Calculated properties

According to RPBE//r2SCAN+rVV10, the etch step PF3(g) → F (on 1 Hf) + PF2 (on 2 Hf and 1 O) (PF3 breaking its P-F bond) on clean monoclinic HfO2(-111) surface (surface unit cell of 1.31 nm²) (remark: not checked against measurements; the path starts from an adduct; the saddle covers only a later part of the step) has an activation barrier (from the adsorbed state) of -0.05 eV, a transition-state energy (relative to the separated reactants) of -0.01 eV and an overall barrier (largest rise from any state to a later one) of 0.04 eV. At the HISS level, Si_Zr in monoclinic ZrO2 (space group P2_1/c, No. 14) (spin magnetic moments of 0 and 1 μB in charge states 0 and -1, respectively, metastable in charge state 0) shows a mass-weighted displacement ΔQ between the charge states (0/-1) of 5.72 amu^½ Å and a largest displacement of an atom between the charge states (0/-1) of 0.56 Å. At the DFT-HSE06 level, V_O near the a-SiO2/a-InGaZnO4 interface (1.6 Å into the amorphous SiO2 from interface 1, total charge +2, reaction: H in the O vacancy + H on a nearby anion → the vacancy + H2) (remark: one path at one site in one model; an end point may not be fully relaxed; may include a change elsewhere in the stack; more than one step, with one saddle converged; the path dips below its start; not checked against measurements) shows a forward barrier of 1.07 eV. According to DFT-PBEsol, the band of the bend of H bonded to two Si (mixed with the bend of SiH bonded to two Ge; the higher in wavenumber of 2 such; one mode per cell) at the reacting site after the step Cl* + H* → HCl(g) (with both atoms from the first of two neighbouring top atoms that aren't dimerised (SiH-Cl and SiH-H); each site atom also has an outer H) on otherwise H-covered Ge(001)-2×1, with its top layer of Si (2.6 nm² cell) (remark: not checked against measurements; the product may have lower forms; rough, from few k-points) has an infrared intensity (per cell, summed over both in-plane directions) of 0.6 km/mol. According to r2SCAN+rVV10 with HSE06 band edges, Ge on Se's site in As2Se3 (space group C2/m) (on the 4i site with 3 As neighbours at a mean 2.64 Å, with the pure elements as reservoirs) (remark: a lower state may be missing; not checked against measurements) has a formation energy with Fermi level in mid gap of 1.30 eV and a most stable charge with Fermi level in mid gap of -2 e. At the HSE06 at r2SCAN's lattice level, a vanadium-for-silicon substitution next to antisite silicon on the carbon sublattice in 4H-SiC (4H polytype, charge +2, Cs symmetry, local vibrational mode: the 2nd highest of 5, mostly of atoms other than the defect's Si, in a phonon gap) (remark: its lab check passed, but had no case like this) shows a harmonic wavenumber of 713 cm-1. At the DFT-PBEsol level, the layered hexagonal polymorph of Al0.67Sc0.33N (kept unbuckled) containing 4.17% titanium in its cation sublattice and 4.17% carbon in its anion sublattice (fully relaxed Al30Sc16Ti2C2N46 supercell, one special quasi-random structure) (remark: not checked against measurements) shows an energy relative to the wurtzite phase of 34.1 meV per formula unit. According to ωB97M-V//ωB97X-D3(BJ), the unimolecular decomposition of TeO⁻ to Te and O⁻ in vacuum (remark: not checked against measurements) has a dissociation energy at 0 K of 3.84 eV. According to HSE06 on r2SCAN geometries, an O atom (bonded to 1 In and 2 Ga; 2.85 Å from the defect) at interstitial H (charge -1; as a hydroxyl; nearest metals Zn at 2.3 Å, Ga at 2.5 Å, Zn at 2.6 Å, In at 2.8 Å and Zn at 2.9 Å) in amorphous oxide with a metal composition of In:Ga:Zn = 4:2:3 (remark: such values missed their lab check; a learned potential made the glass; it may ionize in a larger cell; metals trap two of the electrons, and in HSE06 such forms are almost never as stable as charge +1; includes a lasting rearrangement of the glass) has a quadrupole coupling C_Q of ¹⁷O of 6.24 MHz. At the HSE06 on r2SCAN geometries level, an O vacancy (charge +1; the missing O was bonded to 2 In and 2 Zn; nearest metals In at 1.9 Å, In at 2.3 Å, Zn at 2.3 Å, Zn at 2.4 Å and Zn at 3.4 Å) in amorphous oxide with a metal composition of In:Ga:Zn = 1:3:2 (remark: not checked against measurements; a learned potential made the glass; this form is never the stable one in HSE06) shows a standard deviation of the whole ESR pattern from In, Ga and H hyperfine splittings of 407.7 mT, a standard deviation of the whole ESR pattern from In, Ga and H hyperfine splittings (without the nucleus that adds most) of 50.3 mT and a participation ratio of the spin (as a share of a cell of about 170 atoms) of 0.041. According to ωB97X-D3(BJ), gaseous Co(allyl)(CO)2⁺ (doublet, cation of: (allyl)dicarbonylcobalt) has a Hirshfeld charge on the Co atom of 0.26 e, a Hirshfeld charge on the allyl ligand of 0.34 e, a Hirshfeld charge on each carbonyl ligand of 0.20 e, a Hirshfeld spin population on the Co atom of 1.16, a Hirshfeld spin population on the allyl ligand of -0.13 and a Hirshfeld spin population on each carbonyl ligand of -0.01. According to PBE0-D3(BJ), gaseous SeMe(NHtBu) has a dipole moment of 0.78 D, a HOMO energy of -6.11 eV, a calculated HOMO-LUMO gap of 5.87 eV, a zero-point energy of 461.6 kJ/mol, a standard entropy at 298 K of 411 J/(mol K) and a harmonic wavenumber of the strongest infrared band of 3118 cm-1. According to HSE06 on r2SCAN geometries, an O atom (bonded to 2 In and 1 Ga at 1.85 to 2.25 Å) in amorphous oxide with a metal composition of In:Ga:Zn = 5:1:6 (defect-free quenched configuration #1) (remark: such values missed their lab check; a learned potential made the glass) has a quadrupole coupling C_Q of ¹⁷O of 4.92 MHz. At the r2SCAN+rVV10//rev-vdW-DF2 level, adsorbed CH3NH2 on the Si-terminated (011) facet of PtSi (axes chosen so that b < a < c) (remark: the same calculation in rev-vdW-DF2 missed its lab check) shows an adsorption energy (negative if bound) of -1.76 eV and a formation energy (against CH4(g), NH3(g) and H2(g)) of -0.61 eV. According to optB88-vdW//rev-vdW-DF2, the reaction 4 Al(CH3CH(CH2)CH3)3(g) + 1/2 [RhCl3]2(g) → RhAl(s) + 3 Al(CH3CH(CH2)CH3)2Cl(g) + 6 CH3C(CH2)CH3(g) + 3 H2(g) (remark: this method missed its lab check, putting depositions too far uphill) has an electronic reaction energy of -3.03 eV, a reaction free energy with each gas at 1 bar (200 °C) of -9.21 eV, a reaction free energy with each gas at 1 bar (300 °C) of -10.32 eV and a reaction free energy with each gas at 1 bar (400 °C) of -11.42 eV. According to PBE0-D3(BJ), the gas-phase reaction ZrI4 → ZrI3 + I has a Zr-I distance to the leaving ligand in the reactant of 2.676 Å, a total Wiberg-Mayer bond order to the leaving ligand of 1.17, a relaxed force constant of the bond that breaks of 172 N/m, a Bader charge on the leaving ligand in the reactant of -0.49 e and an electronic dissociation energy to unrelaxed fragments of 379 kJ/mol. At the r2SCAN+rVV10 level, the reaction MoO2Cl2 → MoOCl2* + O* (dissociative adsorption) on uncovered Cu(111) surface (surface cell area 0.88 nm²) (remark: not checked against measurements; a structure isn't fully relaxed) shows a reaction energy (from the separated reactants to the product) of -0.48 eV. According to PBE0-D3(BJ)//ωB97X-D3(BJ), dissociative electron attachment to gas-phase GaH2(NiPr2) yielding H⁻ and GaH(NiPr2) (remark: not checked against measurements) has a thermochemical threshold energy at 0 K of 2.73 eV. According to HSE06 ΔSCF on r2SCAN geometries, Pb_Al in α-Al2O3 (space group R-3c, No. 167) (charge -1, atom: O with 3 Al at 1.78 to 1.89 Å, 1 Pb at 2.19 Å and 1 O at 2.28 Å, 2.2 Å from the defect) (remark: such values missed their lab check) has a core-level O 1s binding-energy shift (relative to the perfect crystal) of -1.37 eV. At the rev-vdW-DF2 level, H2 adsorbed on the Al(CH3)-precovered (7.5 nm⁻²), Al/Ni-terminated NiAl(110) surface (0.94 nm² surface supercell) shows a net Bader charge on the adsorbate of 0.00 e, a work function change on adsorption of 0.00 eV and a highest harmonic wavenumber of the adsorbate of 4282 cm-1. At the LAK on r2SCAN geometries level, an O atom (bonded to 2 In and 2 Zn at 1.98 to 2.17 Å) in In-Zn-O in the amorphous phase (In:Zn at. ratio 1:3) (defect-free quenched configuration #4) (remark: such values missed their lab check; a learned potential made the glass) shows a quadrupole coupling C_Q of ¹⁷O of -1.12 MHz. At the DFT-PBEsol level, La-substituted m-phase Hf0.75Zr0.25O2 (P21/c) with a La cation fraction of 12.5% and a compensating O-vacancy fraction of 3.12% (fully relaxed Hf21Zr7La4O62 supercell, one special quasi-random structure) shows a mean static permittivity (at fixed strain) of 19.9, a lowest principal static permittivity (at fixed strain) of 17.2, a middle principal static permittivity (at fixed strain) of 20.4 and a highest principal static permittivity (at fixed strain) of 22.2. At the ωB97M-V/SMD//B3LYP-D4 level, H3PO4-mediated Si–N bond cleavage in the Si(NH2)(OH)2-N(SiH3)2 cluster model of SiN_x in water (with 3 extra explicit water molecules and 1 M etchant, via an associative route) (remark: this method missed its lab check) shows an electronic energy of the reactant complex relative to the separated reactants of -84.9 kJ/mol, an electronic energy of the first transition state relative to the separated reactants (Si-O forms) of -79.7 kJ/mol, an electronic energy of the first intermediate relative to the separated reactants (adduct) of -108.4 kJ/mol, an electronic energy of the second transition state relative to the separated reactants (H transfer) of -55.1 kJ/mol, an electronic energy of the second intermediate relative to the separated reactants (adduct) of -93.0 kJ/mol and an electronic energy of the third transition state relative to the separated reactants (Si-N breaks) of -77.5 kJ/mol. At the ωB97M-V//ωB97X-D3(BJ) level, the gas-phase dissociation SiCpF⁻ (rearranged) → SiF⁻ + Cp (remark: not checked against measurements; the ion is at best metastable) shows a dissociation energy at 0 K of 2.58 eV.